In3GaAs4 (Amm2) was studied in WC, where its mixing energy relative to InAs and GaAs in the P42/mnm structure equals 13.13 meV per atom.